{"compound": "CsYMnBr₆", "space_group": "P312", "system": "(112̄0) facet, 7.0-Å-thick slab", "method": "DFT (LDA)", "VBM depth below vacuum [eV]": 6.56}
{"compound": "CaAg₂S₂", "space_group": "P3̄m1", "system": "(112̄0) facet, 8.3-Å-thick slab", "method": "r²SCAN+SOC", "VBM depth below vacuum [eV]": 4.82}
{"compound": "Mg₂CdZn₂Te₅", "space_group": "I4̄m2", "system": "(1 0 0) facet, 6.7-Å-thick slab", "method": "DFT-r2SCAN", "VBM depth below vacuum [eV]": 5.52}
{"compound": "LaSe₂", "space_group": "Immm", "system": "(1 0 0) facet, 4.3-Å-thick slab", "method": "DFT-PBEsol", "VBM depth below vacuum [eV]": 4.90}
{"compound": "Ga₂SSeTe", "space_group": "Cm", "system": "(0 1 0) facet, 9.7-Å-thick slab", "method": "r²SCAN+D3(BJ)-ATM+SOC", "VBM depth below vacuum [eV]": 5.70}
{"compound": "Cs2MgBr4", "space_group": "I4/mmm", "system": "(100) surface, 5.4 Å film", "method": "DFT-r2SCAN", "VBM depth below vacuum [eV]": 5.82}
{"compound": "PbSnO₃", "space_group": "R3̄c", "system": "(112̄0) facet, 11.6-Å-thick slab", "method": "DFT-r2SCAN", "VBM depth below vacuum [eV]": 5.86}
{"compound": "Mg₂CdHgTe₄", "space_group": "P3m1", "system": "(112̄0) facet, 4.6-Å-thick slab", "method": "HISS", "VBM depth below vacuum [eV]": 6.29}
{"compound": "In₅AsSb₄", "space_group": "Cm", "system": "(0 1 0) facet, 4.6-Å-thick slab", "method": "r²SCAN+D3(BJ)-ATM", "VBM depth below vacuum [eV]": 5.07}
{"compound": "FrCdI3", "space_group": "C2/m", "system": "(110) surface, 17.4 Å film", "method": "DFT-r2SCAN", "VBM depth below vacuum [eV]": 6.21}
{"compound": "CuF₃", "system": "neutral F monovacancy in a sheet, 32 atoms/cell", "method": "rMS-RPBEl", "remark": "doubtful", "VBM depth below vacuum [eV]": 8.65}
{"compound": "Pt₃S₂Se₄", "system": "atomically thin sheet", "method": "DFT-PBEsol", "VBM depth below vacuum [eV]": 5.78}
{"compound": "CdSbI", "space_group": "P2₁/m", "system": "atomically thin sheet, 1 layer thick", "method": "TASK", "VBM depth below vacuum [eV]": 5.39}
{"compound": "KCN", "space_group": "Pmmn", "system": "(001) surface, 21.1 Å film", "method": "DFT-r2SCAN", "VBM depth below vacuum [eV]": 6.73}
{"compound": "In₃SeF₇", "space_group": "P3m1", "system": "atomically thin sheet, 1 layer thick", "method": "rVV10", "remark": "doubtful", "VBM depth below vacuum [eV]": 7.58}
{"compound": "BaAg₂SiS₂Te₂", "space_group": "C2", "system": "(1 0 0) facet, 7.1-Å-thick slab", "method": "DFT-PBEsol", "VBM depth below vacuum [eV]": 5.35}